At the r²SCAN+rVV10 with HSE06 band edges level, a Se vacancy defect in monoclinic As2 Se3 in #12 (4i, frac. coords. 0.47 0 0.71, growth conditions minimizing the defect's E_form) (remark: further charges may be stable) shows a formation energy with Fermi level in mid gap of 1.20 eV.
According to r²SCAN with HSE06 band edges, an O vacancy defect in orthorhombic Dy2 O1 S2 in #62 (remark: further charges may be stable) has an emission width at 300 K (hole capture at charge +1) of 0.48 eV.
According to r2SCAN meta-GGA, a neutral O vacancy defect in orthorhombic LiZn(CO₃)(OH) in #31 (Wyckoff position 2a at (0, 0.53, 0.94), O-rich limit) has a formation energy of 3.75 eV.
According to r²SCAN+rVV10, the (210) surface of cubic ordered AlSb₀.₇₅As₀.₂₅ in #215 (Al termination above 2 Sb, from the bulk band edges) has an ionization energy of 4.98 eV.
At the r2SCAN meta-GGA level, the (110) surface of BaRu4Sb12 in Im-3 (ending in Sb over 2 Sb) shows a work function of 4.28 eV.
According to HSE06 hybrid DFT, interstitial Cu in MoO3-II in P21/m has a zero phonon line (hole capture at charge +1) of 2.12 eV, a relaxation energy (hole capture at charge +1) of 1.11 eV, an emission peak if radiative (hole capture at charge +1) of 1.01 eV and an emission width at 300 K (hole capture at charge +1) of 0.69 eV.
According to HSE06 hybrid DFT, the complex formed by a Zn vacancy defect and a Se vacancy defect in cubic ZnSe (remark: the host may rearrange around v_Se–v_Zn(+2)) has a net spin moment (charge +2) of 0 μB.
At the HSE06 hybrid DFT level, the (100) surface of cubic Co1 Cr4 Ni1 S8 in #216 (Ni termination above Cr₂S₄, from the bulk band edges) shows an electron affinity of 4.75 eV.
At the r2SCAN meta-GGA level, rhombohedral N8 Sc5 Ti3 in #166 shows a formation energy of -2.09 eV/atom.
At the r²SCAN+U level, the (011) surface of orthorhombic Fe2 O5 Sr3 in #71 (a half layer of O termination above Fe, O and Sr, from the bulk band edges) shows an ionization energy of 4.40 eV.
At the r²SCAN+rVV10 level, the (001) surface of orthorhombic Br4 K1 Tl1 in #52 (2 Br termination above TlBr₂) shows a calculated gap at face of 2.08 eV.
According to r2SCAN meta-GGA, a dilute Zr solute in Ni2Si in Pnma (remark: it replaces Si; with a chemical potential of -1.27 eV for the replaced atom) has a heat of solution from its element of -0.02 eV.
According to HSE06 hybrid DFT, the (010) surface of wurtzite-derived CdGeN₂ (N termination above CdGe, from the bulk band edges) has an ionization energy of 6.59 eV.
At the HSE06 hybrid DFT level, the (101) surface of AgTaO3 in P4/mbm (ending in O over AgTaO, from the bulk band edges) shows an electron affinity of 4.06 eV.
According to r2SCAN meta-GGA, a chemically disordered alloy of HfₓV₁₋ₓO₂ (x = 0.938) in #14 has a volume of 11.4 Å³/atom.
According to PBE0, the complex formed by an interstitial F atom and S at the O position in monoclinic HfO₂ in #14 (remark: S_O–F_i(+3) can rearrange into a lower defect; S_O–F_i can rearrange into a lower defect; the host may rearrange around S_O–F_i(+3); F_i can rearrange into a lower defect) has a binding energy (positive if they attract) (S_O(+4) + F_i(-1) → S_O–F_i(+3)) of 2.31 eV.
According to r2SCAN meta-GGA, a chemically disordered alloy of NbₓHf₁₋ₓB₂ (x = 0.75) in #191 has a volume of 9.4 Å³/atom.
At the HSE06 hybrid DFT level, a W vacancy defect in monoclinic N3 W1 Y1 in #11 shows a transition level above valence band (+4/+2) of 0.48 eV, a transition level below conduction band (+4/+2) of 1.91 eV, a transition level above valence band (+2/+1) of 1.73 eV, a transition level below conduction band (+2/+1) of 0.66 eV, a transition level above valence band (+1/0) of 1.90 eV and a transition level below conduction band (+1/0) of 0.49 eV.
According to HSE06 hybrid DFT, diffusion of interstitial Si in cubic As1 Ga1 in #216 (zinc-blende, neutral charge state) has a migration barrier (in all three dimensions) of 0.75 eV.
At the r²SCAN with HSE06 band edges level, Sb at the Ge position in clinopyroxene MgGeO₃ in #15 shows a unpaired electrons (charge +1) of 0.00, a unpaired electrons (charge 0) of 1 and a unpaired electrons (charge -1) of 0.00.
According to HSE06 hybrid DFT, the Ti–vacancy pair moving on the Zr sublattice in monoclinic O2 Zr1 in #14 (monoclinic, 4- charge state) has a migration barrier (along [0 0 1]) of 2.29 eV and a top of the highest hop in which the guest moves of 2.29 eV.
At the HSE06 hybrid DFT level, the (101̄0) surface of trigonal Co1 F6 Mg1 Zn1 in #163 (ZnCoF₄ termination above Mg₂F₄, from the bulk band edges) shows an electron affinity of 1.68 eV.
At the HSE06 hybrid DFT level, a chemically disordered alloy of GdVₓFe₁₋ₓO₃ (x = 0.75) in #62 shows a calculated band gap of 2.16 eV.
At the HSE06 hybrid DFT level, a chemically disordered alloy of (InₓAl₁₋ₓ)₂O₃ (x = 0.104) in #167 shows a calculated band gap of 6.45 eV.
According to r2SCAN meta-GGA, the (001) surface of orthorhombic Ag4 Bi2 O5 in #52 (Bi₂O₂ termination above Ag (out of AgO), O (out of AgO) and 2 O) has a surface energy of 0.41 J/m2.
At the r2SCAN meta-GGA level, a neutral Bi vacancy defect in hexagonal Bi1 Pd1 in #194 (in the bismuth-rich limit) shows a unrelaxed formation energy of 2.10 eV and a change of net moment of 0.0 μB.
At the r²SCAN+rVV10 level, the (130) surface of orthorhombic As2 Ge1 K2 in #72 (K termination above As and As, from the bulk band edges) shows an ionization energy of 2.61 eV.
According to r²SCAN+rVV10, the (100) surface of orthorhombic Al1 Ba2 La1 Se5 in #36 (Al1 Ba2 La1 Se5 termination above Al1 Ba2 La1 Se5, from the bulk band edges) has an ionization energy of 4.98 eV.
According to r²SCAN with HSE06 band edges, In at the Sn position in monoclinic O6 Sn1 Ta2 in #15 has a unpaired electrons (charge +1) of 0.00, a unpaired electrons (charge 0) of 1 and a unpaired electrons (charge -1) of 0.00.
According to HSE06 hybrid DFT, a Bi vacancy defect in monoclinic Bi1 I1 Te1 in #11 has a transition level above valence band (+1/-1) of 0.77 eV, a transition level below conduction band (+1/-1) of 0.95 eV, a transition level above valence band (-1/-3) of 1.19 eV and a transition level below conduction band (-1/-3) of 0.54 eV.
According to r2SCAN meta-GGA, the (210) surface of B20 PtGa (PtGa termination above PtGa and PtGa) has a tensile surface stress averaged over directions of 3.2 N/m.
According to r²SCAN+rVV10, a chemically disordered alloy of WₓPt₁₋ₓSe₂ (x = 0.65) in #194 (remark: The cell didn't keep the structure that is given, since its atoms moved up to 1.4 Å from their sites, so its values are those of a distorted form) has a formation energy of -0.38 eV/atom.